We ran DD-RSH-CAM on Br on Se's site in 2H-WSe2 (P63/mmc) (remark: not converged with the cell's size; this method missed its lab check on levels) and found that its zero phonon line (hole capture at charge 0) is 1.23 eV, its relaxation energy (hole capture at charge 0) is 0.13 eV, its mean phonon energy (hole capture at charge 0) is 23 meV, its lower bound on the Huang Rhys factor (hole capture at charge 0) is 5.6, its classical barrier to nonradiative capture (hole capture at charge 0) is 2.39 eV and its emission peak if radiative (hole capture at charge 0) is 1.10 eV.

We ran r2SCAN with HSE06 band edges on Sr substituting for Pb in PbZrO3 (lead zirconate) (Pbam) (at the 4h position with 8 O nearest neighbours, average bond length 2.73 Å) (remark: may be too deep) and found that its zero phonon line (hole capture at charge -2) is 3.46 eV, its relaxation energy (hole capture at charge -2) is 0.70 eV, its mean phonon energy (hole capture at charge -2) is 43 meV, its classical barrier to nonradiative capture (hole capture at charge -2) is 2.70 eV and its emission width at 300 K (hole capture at charge -2) is 0.50 eV.

When Cd on a lattice site in diamond (carbon) is calculated with r2SCAN with HSE06 band edges, the zero phonon line (hole capture at charge -1) is 2.70 eV, the relaxation energy (hole capture at charge -1) is 0.08 eV, the mean phonon energy (hole capture at charge -1) is 118 meV, the lower bound on the Huang Rhys factor (hole capture at charge -1) is 0.7, the classical barrier to nonradiative capture (hole capture at charge -1) is 20.78 eV and the emission width at 300 K (hole capture at charge -1) is 0.24 eV.

When Ir substituting for Al in Al7 In1 N8 (Cm) (chemically ordered alloy, 4b site, 4 N neighbors, mean bond length 1.90 Å) is calculated with DD-RSH-CAM, the zero phonon line (electron capture at charge +1) is 2.78 eV, the relaxation energy (electron capture at charge +1) is 0.75 eV, the mean phonon energy (electron capture at charge +1) is 84 meV, the lower bound on the Huang Rhys factor (electron capture at charge +1) is 8.9, the classical barrier to nonradiative capture (electron capture at charge +1) is 1.38 eV and the emission peak if radiative (electron capture at charge +1) is 2.03 eV.

When K at an interstitial site in monoclinic zirconia (P2_1/c) is calculated with hybrid DFT (HSE06) (remark: a lower state may be missing; the carriers may be the host's own; this method missed its lab check on levels), the zero phonon line (hole capture at charge 0) is 4.85 eV, the relaxation energy (hole capture at charge 0) is 0.69 eV, the mean phonon energy (hole capture at charge 0) is 72 meV, the lower bound on the Huang Rhys factor (hole capture at charge 0) is 9.5, the classical barrier to nonradiative capture (hole capture at charge 0) is 6.31 eV and the emission peak if radiative (hole capture at charge 0) is 4.17 eV.

We ran r2SCAN with HSE06 band edges on Cr on Cu's site in Cu2O (Pn-3m) (remark: this method missed its lab check on levels) and found that its zero phonon line (electron capture at charge +1) is 1.02 eV, its relaxation energy (electron capture at charge +1) is 0.07 eV and its emission width at 300 K (electron capture at charge +1) is 0.14 eV.

When Ti substituting for Mo in 3R-molybdenum disulfide is calculated with r2SCAN+rVV10 with HSE06 band edges (remark: this method missed its lab check on levels), the zero phonon line (hole capture at charge -2) is 0.76 eV, the relaxation energy (hole capture at charge -2) is 0.02 eV and the emission width at 300 K (hole capture at charge -2) is 0.07 eV.

When Hf substituting for Si in beta-silicon nitride is calculated with r2SCAN with HSE06 band edges, the zero phonon line (hole capture at charge -1) is 4.79 eV, the relaxation energy (hole capture at charge -1) is 1.24 eV, the mean phonon energy (hole capture at charge -1) is 86 meV, the lower bound on the Huang Rhys factor (hole capture at charge -1) is 14.3, the classical barrier to nonradiative capture (hole capture at charge -1) is 2.54 eV and the emission width at 300 K (hole capture at charge -1) is 0.80 eV.

We ran r2SCAN with HSE06 band edges on interstitial B in rutile MgF2 (P42/mnm) (remark: a lower state may be missing; an unsure finite-size correction; a charge may not be stable) and found that its zero phonon line (hole capture at charge +2) is 5.45 eV, its relaxation energy (hole capture at charge +2) is 4.31 eV, its mean phonon energy (hole capture at charge +2) is 67 meV, its lower bound on the Huang Rhys factor (hole capture at charge +2) is 64.6 and its classical barrier to nonradiative capture (hole capture at charge +2) is 0.07 eV.

We ran r2SCAN+rVV10 with HSE06 band edges on Ce on W's site in 2H-WS2 (P63/mmc) (remark: not checked against measurements) and found that its zero phonon line (hole capture at charge -2) is 0.81 eV, its relaxation energy (hole capture at charge -2) is 0.02 eV and its emission width at 300 K (hole capture at charge -2) is 0.07 eV.

When Se on a lattice site in Ge (germanium) is calculated with DD-RSH-CAM (remark: an unsure finite-size correction; this method missed its lab check on levels), the zero phonon line (hole capture at charge 0) is 0.50 eV.

When Zr on B's site in BN (F-43m) is calculated with hybrid DFT (HSE06) (remark: not converged with the cell's size; this method missed its lab check on levels), the zero phonon line (hole capture at charge 0) is 4.69 eV, the relaxation energy (hole capture at charge 0) is 0.55 eV, the mean phonon energy (hole capture at charge 0) is 111 meV, the lower bound on the Huang Rhys factor (hole capture at charge 0) is 5.0, the classical barrier to nonradiative capture (hole capture at charge 0) is 7.78 eV and the emission peak if radiative (hole capture at charge 0) is 4.14 eV.

When Sn substituting for C in 4H-silicon carbide (Wyckoff 2b site, 4-fold coordinated by Si, mean neighbour distance 1.88 Å) is calculated with DD-RSH-CAM, the zero phonon line (electron capture at charge +1) is 2.27 eV, the relaxation energy (electron capture at charge +1) is 0.38 eV, the mean phonon energy (electron capture at charge +1) is 83 meV, the lower bound on the Huang Rhys factor (electron capture at charge +1) is 4.6, the classical barrier to nonradiative capture (electron capture at charge +1) is 2.32 eV and the emission peak if radiative (electron capture at charge +1) is 1.88 eV.

When Ta substituting for Zr in HfZrO4 (HZO) (Cmmm) is calculated with hybrid DFT (HSE06) (remark: this method missed its lab check on levels), the zero phonon line (hole capture at charge 0) is 4.51 eV, the relaxation energy (hole capture at charge 0) is 1.16 eV, the mean phonon energy (hole capture at charge 0) is 81 meV, the lower bound on the Huang Rhys factor (hole capture at charge 0) is 14.4, the classical barrier to nonradiative capture (hole capture at charge 0) is 2.41 eV and the emission peak if radiative (hole capture at charge 0) is 3.35 eV.

When Pd at an interstitial site in InP (indium phosphide) is calculated with DD-RSH-CAM (remark: a lower state may be missing; this method missed its lab check on levels), the zero phonon line (electron capture at charge +1) is 1.27 eV, the relaxation energy (electron capture at charge +1) is 0.17 eV, the mean phonon energy (electron capture at charge +1) is 26 meV, the lower bound on the Huang Rhys factor (electron capture at charge +1) is 6.5, the classical barrier to nonradiative capture (electron capture at charge +1) is 1.75 eV and the emission peak if radiative (electron capture at charge +1) is 1.10 eV.

When Ag substituting for Al in AlN (aluminum nitride) is calculated with r2SCAN with HSE06 band edges, the zero phonon line (electron capture at charge -1) is 2.85 eV, the relaxation energy (electron capture at charge -1) is 0.61 eV, the mean phonon energy (electron capture at charge -1) is 77 meV, the lower bound on the Huang Rhys factor (electron capture at charge -1) is 7.9, the classical barrier to nonradiative capture (electron capture at charge -1) is 2.07 eV and the emission width at 300 K (electron capture at charge -1) is 0.54 eV.